Computed values

* H-covered 4H-SiC(000-1), neutral N atom on C's site, 0.98 nm² cell: r²SCAN+rVV10 (remark: its electronic state is in doubt) Bader charge of the N atom (in the top atomic layer) -2.03 e